Computed values

Q: What does SCAN+rVV10 give for NaLiZnS<sub>2</sub> [I-4m2]?
A: The cell volume per atom is 18.2 Å3/atom.